Calculated properties

According to WC, the calcium cadmium sulfide CaCd$_2$S$_3$ (C2/m, monoclinic) has a formation enthalpy of -1.19 eV/atom.

At the HSE12s level, the zinc indium antimonide Zn$_2$InSb$_2$ (I4/mmm, tetragonal) (biaxially strained by -2.4% in the (110) plane) shows an atomic volume of 25.1 Å³ per atom.

According to PET-OMat-S (machine-learned potential), Ti3Mo2C2N3 (R3m) (remark: without LO-TO splitting) has a top zone-centre optical mode of 661 cm-1.

According to DFT-PBEsol, the titanium zinc nitride Ti$_2$ZnN (P6$_3$/mmc, hexagonal) (biaxially strained by -1% in the (0001) plane) has a density of states within about 0.2 eV of the Fermi energy of 0.575 states/eV per atom, a strain energy of 2.728 meV/atom and a direction-averaged in-plane stress σ$_{ip}$ (positive for tension) of -3.051 GPa.

At the HSE06+BSE level, ZrPtSSe3 (Cm) shows an optical transition energy (median) of 3.209 eV.

At the DFT-PBEsol level, Ta2Cr2AlC3 (P63/mmc) (+0.5% biaxial strain in the (0001) plane) shows an atomic volume of 11.3 Å³ per atom.

According to HSE12s, V$_5$Se$_2$S$_2$ (C2/m, monoclinic) (biaxially strained by +2.4% in the (001) plane) has a theoretical E$_g$ of 0.00 eV.

At the rev-vdW-DF2 level, TiMo$_3$S$_6$Te$_2$ (P3m1, trigonal) (biaxially strained by -0.8% in the (0001) plane) shows a density of states within about 0.4 eV of the Fermi energy of 0.250 states/eV per atom, a strain energy of 1.875 meV/atom and a direction-averaged in-plane stress σ$_{ip}$ (positive for tension) of -1.799 GPa.